Calculated properties

Within r2SCAN+rVV10, Na2CeSc2Se6 (C2/m) is found to have a calculated E_gap of 1.05 eV.
Within HSE06, TlPdAuCl₆ (Cm, No. 8) is found to have a calculated E_gap of 1.36 eV.
RbTlPuSe₃ (P2₁/m, No. 11) was studied in HSE06, where its calculated E_gap equals 0.81 eV.
NaSrBiCl₆ (P-31c, No. 163) was studied in r2SCAN+rVV10, where its calculated E_gap equals 4.57 eV.
Na₂NpGeO₆ (P4₂/m, No. 84) was studied in HSE06, where its calculated E_gap equals 4.01 eV.
Ti2Cr2C3 (C2/m) was studied in r2SCAN, where its calculated E_gap equals 0.00 eV.
La₈GeSe₇ (Fm-3m, No. 225) was studied in r2SCAN+rVV10, where its calculated E_gap equals 0.00 eV.
UCm4O10 (I4/m) was studied in HSE06, where its calculated E_gap equals 0.00 eV.
Ag₃TaI₂F₆ (C2/m, No. 12) was studied in HSE06, where its calculated E_gap equals 3.52 eV.
Within HSE06, T2-MgAl₂C₂ (P-3m1, No. 164) is found to have a calculated E_gap of 2.49 eV.
Within HSE06, Pb₂TiVO₆ (I4mm, No. 107) is found to have a calculated E_gap of 3.34 eV.
In the lab, LiYF4 (I41/a) shows an optical gap of 10.5 eV (host band transition energy). scheelite lithium yttrium fluoride was studied in GW (G0W0@r2SCAN), where its calculated E_gap equals 12.51 eV.